r2SCAN gives Y2SiO4(CO3) [P-1] a shear elastic modulus of 65 GPa and an elastic modulus (E) of 169 GPa.